We ran PBEsol on Ru5Rh [C2/m] and found that its near-Fermi-level density of states (DOS, window half-width ≈ 0.4 eV) is 0.866 states/eV per atom.

When KYSiSe3S [P21] is calculated with MACE-MPA-0 (machine-learned potential), the shear modulus (VRH average) is 11.68 GPa, the Hill Young's modulus EH is 29.65 GPa, the highest Γ-point phonon frequency of the simulation cell is 489.5 1/cm, the alloy formation enthalpy from the P21 parent compounds KYSiS4 and KYSiSe4 is 2.614 meV per atom, the Poisson's ratio νH in the Hill approximation is 0.269 and the vL (polycrystal) is 3.219 km s⁻¹.

When TiMn4Te4 [I4/m] is calculated with MACE-MPA-0 (machine-learned potential), the formation energy from the elements is -0.27 eV per atom.

We ran PBEsol on Ra2SH2 [I4/mmm] and found that its compression modulus is 38 GPa.

When the PdAg2 (001) surface [Pnma] (d_slab = 18.1 Å) is calculated with HSE06 (remark: doubtful: it includes the strain energy of another functional's geometry), the surface energy γ is 0.96 J m⁻².

We ran r²SCAN on the Hg3S2Te (010) surface [Cc] (d_slab = 19.4 Å) and found that its electron affinity is 5.08 eV.

When a Hf substitutional on Ca (Hf_Ca) (next to 3 Ga, 7 In and 3 Pt) in ordered CaPtIn1.5Ga0.5 [Cm] (1 of 8 replaced) is calculated with r²SCAN, the substitution energy E_sub is 1.23 eV.

When the Zr2Pt2AlBi (110) surface [I-42d] (d_slab = 4.5 Å) is calculated with PET-OMat-S+D3(BJ) (machine-learned potential), the surface energy γ is 1.82 J m⁻².

When the W3Mo4 (110) surface [C2/m] (d_slab = 8.6 Å) is calculated with MACE-MPA-0 (machine-learned potential), the surface energy γ is 3.19 J m⁻².

We ran r²SCAN+SOC on the Nb3Al2 (100) surface [P4/mbm] (d_slab = 13.9 Å) and found that its vacuum work function is 4.20 eV.

We ran PBEsol on Au3Ag2Sn3 [P63/mcm] and found that its near-Fermi-level density of states (DOS, window half-width ≈ 0.4 eV) is 0.335 states/eV per atom.

When a (100) thin film of Ti2Pt2In (~7 Å thick, indexed on the ordered crystal's axes, outermost Pt replaced by Pd) is calculated with HSEsol, the vacuum work function is 3.95 eV.